First-principles data

a shorted capacitor of polar (Pca21) ZrO2 (001) between Ti-ended TiN(111) electrodes, 8 cation planes thick, rock-salt TiN strained to fit the film, abrupt single-domain model, polarization counted from cubic fluorite, with 1/2 O removed and 1/2 N added for each outermost cation at its top interface, polarized toward the top interface, at the interface that the polarization points away from by r²SCAN+rVV10 (remark: not checked against measurements) → distance from the film's outermost cations to the electrode's first plane 2.77 Å, buckling of the electrode's first plane 0.15 Å, Bader charge of the nearer half of the electrode 5.87 e/nm², mean Bader charge of the film's outermost O -1.41 e, greatest height of the film's O beyond its outermost cations 1.64 Å
α-cristobalite SiO2(101) with 4.9 single silanols per nm², band of the Si-O stretch of OH bonded to Si (mixed with the motion of the slab's own bonds; bend of OH bonded to Hf and Si; 6 modes per cell) at the reacting site after the step O-H* + Hf(OiPr)4 → O-Hf(OiPr)3* + iPrOH, 1.6 nm² cell by r²SCAN+rVV10 (remark: not checked against measurements; the product may have lower forms) → infrared intensity (per cell, field normal to the surface) 240 km/mol
bare Ru(0001), band of the antisymmetric C-H stretch of CH3 bonded to C (4 modes per cell) at the reacting site after the step ZnEt2 → ZnEt* + Et*, 1.0 nm² cell by rev-vdW-DF2 (remark: such values missed their lab check in r2SCAN+rVV10; the product may have lower forms) → harmonic wavenumber (intensity-weighted mean) 2962 cm-1
hydroxylated m-ZrO$_{2}$(-111) slab with 4.5 bridge-bonded OH per nm² of surface, Ti atom (in C6H18N3Ti; bonded to 3 N, and to 2 O of the surface) of the adsorbed product of the step O-H* + Ti(NMe2)4 → O-Ti(NMe2)3* + HNMe2, adsorption density 0.75 nm⁻² by r²SCAN+rVV10 (remark: the product may have lower forms) → shortest bond length Ti-N 1.94 Å, longest bond length Ti-N 2.09 Å, shortest bond length Ti-O (to the surface) 1.76 Å, longest bond length Ti-O (to the surface) 2.09 Å, height above the adsorbate-free surface's top heavy atom 1.1 Å
amorphous In-Ga-Zn oxide (In:Ga:Zn = 2:1:3), O atom (bonded to 2 In, 1 Ga and 1 Zn at 1.98 to 2.30 Å), defect-free, quenched sample 3 by DFT (r2SCAN) (remark: such values missed their lab check; a learned potential made the glass) → quadrupole coupling C_Q of ¹⁷O -2.61 MHz, field-gradient asymmetry η 0.76
protolysis reaction RhF$_{6}$(g) + CH$_{3}$CH(CH$_{3}$)OH(g) → Rh(CH$_{3}$CH(CH$_{3}$)O)F$_{5}$(g) + HF(g) by r²SCAN-D4//ωB97X-D3(BJ) (remark: the same calculation in ωB97M-V missed its lab check on activation energies; spin-contaminated; part of the path wasn't followed, so the barrier may be higher) → activation enthalpy at 298 K (from separated reactants, doublet path) 95.7 kJ/mol
cubic O$_{3}$Y$_{2}$, substitutional copper impurity at the yttrium site (CuY), charge -1, spin 1/2, on the Y site with 6 O at a mean 2.28 Å, about C1 symmetry, nucleus: Y with 6 O at 2.24 to 2.37 Å, 4.06 Å from the atom with the most spin by hybrid DFT (HSE06) (remark: hardly checked against measurements for such a metal; the isotropic part lacks core polarization) → isotropic ⁸⁹Y hyperfine coupling a -1.46 MHz, axial ⁸⁹Y hyperfine coupling b (A∥ = a + 2b) -0.27 MHz
aqueous [Ga(C6H6NO6)(H2O)2], octahedral, singlet, ligand bound by 1 amine N and 3 carboxyl O; ligand, in any protonation state: nitrilotriacetate by ωB97M-V/SMD//B3LYP-D4 with no outer waters → lowest Wiberg bond order from Ga to the ligand's carboxyl O 0.45, highest Wiberg bond order from Ga to the ligand's carboxyl O 0.46, Wiberg bond order from Ga to the ligand's amine N 0.33, lowest Wiberg bond order from Ga to water 0.35, highest Wiberg bond order from Ga to water 0.40
polar o-Hf$_{0.75}$Zr$_{0.25}$O$_{2}$ with 12.5% of the cations replaced by Sc and 3.12% of the O sites left vacant as compensation, zero stress, single Hf$_{21}$Zr$_{7}$Sc$_{4}$O$_{62}$ SQS, homogeneous polarization switching via the tetragonal phase by DFT (LDA) (remark: the same calculation in r2SCAN+rVV10 missed its lab check; real films switch at far lower fields) → intrinsic coercive field from the path's steepest slope (forward) 6.9 MV/cm, intrinsic coercive field from the path's steepest slope (backward) 4.4 MV/cm
GaP, magnesium–hydrogen defect pair (Mg$_\text{Ga}$–H$_\text{i}$), defect charge of 0 by DFT (r2SCAN) (remark: such values missed their lab check, which had only other elements; one k-point can split like atoms by about 0.3 eV) → initial-state P 2p binding-energy shift from the perfect crystal (one atom 2.3 Å from the defect's centre) 0.59 eV, initial-state P 2p binding-energy shift from the perfect crystal (one atom 2.5 Å from the defect's centre) -0.54 eV, initial-state P 2p binding-energy shift from the perfect crystal (mean over 2 atoms 2.8 Å from the defect's centre) -0.59 eV, initial-state Ga 2p binding-energy shift from the perfect crystal (mean over 2 atoms 3.6 Å from the defect's centre) 0.07 eV, initial-state Ga 2p binding-energy shift from the perfect crystal (one atom 3.7 Å from the defect's centre) 0.20 eV, initial-state Ga 2p binding-energy shift from the perfect crystal (mean over 2 atoms 3.8 Å from the defect's centre) -0.06 eV
amorphous InGaZnO$_{4}$ with a surface OH density of 6.9 nm⁻², band of the bend of OH bonded to Ga (the lower in wavenumber of 2 such; one mode per cell) at the reacting site before the step O-H* + O-ZnEt* → (O)2Zn* + C2H6 (earlier: ZnEt2 binds at O-H and loses Et as C2H6), computational cell 1.2 nm² in area by r²SCAN+rVV10 (remark: not checked against measurements; one small patch, and a learned potential made the glass) → infrared intensity (per cell, field normal to the surface) 19 km/mol
gaseous Rh(C2H4)2, name: bis(ethylene)rhodium by G0W0@ωB97X-D3(BJ)//ωB97X-D3(BJ) (remark: not checked against measurements) → binding energy of occupied level 13 (counted from the highest, with levels of like energy grouped) 19.3 eV, binding energy of occupied level 14 (counted from the highest, with levels of like energy grouped) 24.1 eV
Mo substituting for one Ti atom 1.0 Å beneath the Si-terminated (021) surface of C49-TiSi$_{2}$, a shortest, c intermediate, b longest axis by BEEF-vdW on rescaled rev-vdW-DF2 geometries (remark: the same calculation in rev-vdW-DF2 missed its lab check on pure metals; the real surface would probably be partly covered by its own adatoms) → substitution energy (Mo taken from solid Mo, Ti returned to solid Ti) 0.60 eV, segregation energy (from the like site 4.5 Å deep, negative if this site is favored) -0.34 eV
HfSiO4 (I41/amd), interstitial Ar by DFT (r2SCAN) (remark: the guest may have taken a host atom's site) → distance from the Ar atom to its nearest neighbour, Hf (charge +2) 2.49 Å
hydroxylated wurtzite ZnO(0001) (5.6 bridging OH/nm²), surface Zn atom (bonded to 3 O, and to N of the adsorbate; 1.2 Å below the adsorbate-free surface's top heavy atom) beside the adsorbed product of the step O-Ga(NMe2)2* + H2O → O-Ga(NMe2)(OH)* + HNMe2 (earlier: Ga(NMe2)3 monomer binds at O-H and loses NMe2 as HNMe2), adsorption density 0.92 nm⁻² by r²SCAN ΔSCF on r²SCAN+rVV10 geometries (remark: its lab check passed, but had no case like this; the slab has an unscreened polarization field; the slab's own field lowers the top's lines by roughly 0.2 eV against the substrate's; the product may have lower forms) → core-level Zn 2p3/2 binding-energy shift (relative to the substrate's own line) 0.23 eV, initial-state part of the Zn 2p3/2 shift (relative to the substrate's own line) 0.22 eV
O on C's site with added H near the interface of nitrided SiO2 on the polar faces of 4H-SiC, 0.9 Å deep on the 4H-SiC side of interface 1, nitrided SiO$_{2}$/Si-face 4H-SiC(0001) by hybrid DFT (HSE06) (remark: one site in one model) → net spin moment (charge state +2) 1 μB, largest Hirshfeld spin of one atom, on Si (charge state +2) 0.45 μB
anatase TiO$_{2}$ co-doped with 3 P and 1 Li on Ti sites per 16 formula units, lowest-energy configuration found, zero stress, space group P1, axes of the ideal anatase cell with a ≤ b by DFT-PBEsol (remark: the same calculation in r2SCAN+rVV10 missed its lab check) → soft-mode frequency along a 102 cm-1, soft-mode frequency along b 295 cm-1, soft-mode frequency along c 305 cm-1, soft-mode share of the ionic permittivity along a 0.10, soft-mode share of the ionic permittivity along b 0.10, soft-mode share of the ionic permittivity along c 0.06
corundum (Al$_{2}$O$_{3}$), iron interstitial (Fe$_\text{i}$), q = +1, S = 3/2, n$_{def}$ = 1×10²⁰ cm⁻³, without phonon–carrier scattering, orientational average by HSE06 (partly with r²SCAN force constants) + T-matrix and Boltzmann transport (remark: the same calculation in r2SCAN missed its lab check on dopants that give free carriers; the defect's scattering is probably a little low; leaves out scattering by the defect's spin or reorientation) → lattice thermal conductivity at 200 K 42.9 W/(m K), lattice thermal conductivity at 400 K 20.2 W/(m K), lattice thermal conductivity at 600 K 13.9 W/(m K)
the reaction Ir(CH2CHCHCH2)* → Ir(CH2CHCHCH)* + H* on Ir(100) by optB88-vdW//rev-vdW-DF2 (remark: the same calculation in rev-vdW-DF2 missed its lab check) → activation barrier from the adsorbed reactant 0.54 eV
GaN (P6$_{3}$mc), Cd replacing Ga at a screw-type threading dislocation with a c-type Burgers vector, b = [0001], line direction [0001], lowest-energy core found, one defect every 10.4 Å along the line by DFT (r2SCAN) (remark: this method missed its lab check in Si) → binding energy to the dislocation (positive if they attract, Fermi level 1.02 eV above the valence band) 1.56 eV, binding energy to the dislocation (positive if they attract, Fermi level 2.25 eV above the valence band) 1.33 eV
bare Cu(110) surface, C atom (in C2H6N; bonded to 3 H and N; one of 2 alike) of the adsorbed product of the step SiMe3(NMe2) → SiMe3* + NMe2*, adsorption density 0.93 nm⁻² by PBEsol ΔSCF on r²SCAN+rVV10 geometries (remark: its lab check passed, but had no case like this; the product may have lower forms) → core-level C 1s binding energy (from the Fermi level, calibrated to one measured line) 284.86 eV
F-terminated Si(100)-(2×1) (one F per dimer atom), one impact of a neutral 25 eV F atom, normal incidence, impact parameter 1.31 Å to Si (2.5 Å below the top) and 0.63 Å to another Si (3.9 Å below the top), slab at 0 K, at the instant of peak force on the projectile by r²SCAN molecular dynamics (remark: one trajectory, not a mean) → force on the projectile 69.1 eV/Å, distance from the projectile to the nearest Si atom 1.12 Å, kinetic energy of the projectile 5.68 eV
AlN, substitutional molybdenum impurity at the aluminum site (MoAl), overall spin moment 0 μB when the defect charge is +3, 1 μB when it is +2 by DD-r²SCAN (remark: such values missed their lab check) → relaxation energy (charge +3, from the geometry of charge +2) 0.82 eV, Huang Rhys factor (charge +3, from the geometry of charge +2) 11, effective phonon energy (charge +3, along the +3/+2 configuration coordinate) 64 meV, relaxation energy (charge +2, from the geometry of charge +3) 0.82 eV, Huang Rhys factor (charge +2, from the geometry of charge +3) 12, effective phonon energy (charge +2, along the +3/+2 configuration coordinate) 62 meV
one B atom on free-standing monolayer 1H-WSe2 with two Se vacancies, one in each face and as close as they can be by r²SCAN+rVV10 (remark: r2SCAN+rVV10 missed the one such barrier measured; bonds of the sheet break open) → energy relative to the free atom (at the transition state for passing through) -5.28 eV, energy relative to an adatom on the pristine sheet (at the transition state for passing through) -3.23 eV
amorphous gallium-zinc oxide (2:1 Ga:Zn), Ga atom (with a share of the trapped electrons; neighbours O at 1.87, 1.97 and 1.98 Å; nearest metal Zn at 2.60 Å; 1.54 Å from the defect) at an O vacancy with one H 2.0 Å away (charge -1; as H on metal; the missing O was bonded to 2 Ga and 2 Zn; the metals nearest to the vacant site are Ga at 1.5 Å, Zn at 1.6 Å, Ga at 2.0 Å, Zn at 2.7 Å and Zn at 2.8 Å) by HSE06 on r²SCAN geometries (remark: such values missed their lab check; a learned potential made the glass; metals trap two of the electrons) → quadrupole coupling C_Q of ⁷¹Ga -26.7 MHz, field-gradient asymmetry η 0.43
monoclinic Ga$_{2}$O$_{3}$, titanium–hydrogen defect pair (Ti$_\text{Ga}$–H$_\text{i}$), gallium site having 6 oxygen neighbours, mean distance 2.00 Å, excess of spin-up over spin-down worth 0 μB at charge +2 and 1 μB at charge +1, charge +1 relaxed to a metastable form by HISS (remark: the pair isn't bound at some charges; such values missed their lab check) → vertical emission energy if radiative (electron capture at charge +2) 0.79 eV, vertical photoionization energy (electron release from charge +1) 3.15 eV
the aqueous cleavage of the Ge-H bond of Ge(GeH3)3-H (a cluster model of germanium) by HF with H3O⁺, 3 further explicit waters, etchant at 1 mol/L, its parts already together, direct path with no adduct by ωB97M-V/SMD//B3LYP-D4 (remark: this method missed its lab check; ωB97M-V's barriers for Ge and SiGe are far above those from measured etch rates) → gas-phase electronic part of the Gibbs energy barrier at 25 °C 42.1 kJ/mol, continuum solvation part of the Gibbs energy barrier at 25 °C 36.4 kJ/mol, zero-point part of the Gibbs energy barrier at 25 °C -0.6 kJ/mol, thermal enthalpy part of the Gibbs energy barrier at 25 °C 4.4 kJ/mol, entropic (-TΔS) part of the Gibbs energy barrier at 25 °C 47.7 kJ/mol
CH$_{2}$(ads) on Rh(111) with an initial EtCp coverage of 1.9 per nm², slab area 1.57 × 10⁻¹⁴ cm² per cell by rev-vdW-DF2 → shortest bond from adsorbate C to surface Rh 2.02 Å, shortest bond from adsorbate H to surface Rh 1.80 Å, longest C-H bond length within the adsorbate 1.22 Å
h-BN (P63/mmc), C on N's site next to Mg on B's site, at the measured lattice, charge +1, spin 1/2, about Cs symmetry, nucleus: N with 3 B at 1.44 to 1.45 Å, 2.45 Å from the atom with the most spin, mean of 2 alike, the lower in isotropic coupling's size of 2 such by PBEsol on HSE06 geometries → isotropic ¹⁴N hyperfine coupling a 4.53 MHz, axial ¹⁴N hyperfine coupling b (A∥ = a + 2b) 1.88 MHz, quadrupole coupling eQVzz/h of ¹⁴N -0.12 MHz, net spin on the atom (in its Voronoi cell) 0.030 electrons
a-InGaZnO (In:Ga:Zn = 5:1:6), O atom (bonded to 1 Ga and 2 Zn; 3.09 Å from the defect) at an O vacancy holding one H (charge -1; as H on metal; the missing O was bonded to 3 In and 1 Ga; nearest metals In at 2.2 Å, In at 2.6 Å, Ga at 2.7 Å, In at 2.8 Å and In at 3.3 Å) by HSE06 on r²SCAN geometries (remark: such values missed their lab check; a learned potential made the glass; it may ionize in a larger cell; metals trap two of the electrons, and in HSE06 such forms are almost never as stable as charge +1) → quadrupole coupling C_Q of ¹⁷O 6.13 MHz
CMo (P-6m2), vacancy-mediated manganese diffusion, on the Mo sublattice, in a pair with one Mo vacancy by optB86b-vdW on r²SCAN geometries (remark: not checked against measurements; activation energies built on it missed their lab check) → migration barrier (within the (001) plane) 3.18 eV, upper bound on the migration barrier (in all three dimensions) 3.43 eV, top of the highest hop in which the guest moves (above the lowest guest-vacancy pair) 2.76 eV
Cu2O (Pn-3m), Mg on Cu's site, net spin 1 μB at charge 0 and 0 μB at charge -1, in a metastable form at charge 0 by HISS (remark: such values missed their lab check) → vertical emission energy if radiative (electron capture at charge 0) 0.44 eV, vertical photoionization energy (electron release from charge -1) 0.97 eV, vertical emission energy if radiative (hole capture at charge -1) 1.89 eV, vertical photoionization energy (hole release from charge 0) 2.41 eV